Q: What does PBE0@PBE give for a (1 0 0)-oriented surface of BAlN<sub>2</sub> (Pmn2<sub>1</sub>) (slab thickness = 9.9 Å)?
A: The electron affinity is 1.57 eV.

Task: estimate the DFT (PBEsol) result for a neutral Vac<sub>Ti</sub> center in Ti<sub>2</sub>CN (R-3m) (28-atom host supercell, chemical potentials taken from the elemental phases).
Answer: E<sub>form</sub> 6.14 eV

Q: What does PBE+U give for BaSrTiSnO<sub>6</sub> (F-43m) (remark: doubtful)?
A: The directional harmonic mean hole mass ⟨1/m<sub>h</sub>*⟩⁻¹ is 1.112 m_e.

Task: estimate the DFT (PBE) result for a neutral Vac<sub>Ge</sub> center (next to 3 Pd and 6 Ti) in TiPdGe (P31m) (27-atom host supercell, chemical potentials taken from the elemental phases).
Answer: E<sub>form</sub> 2.92 eV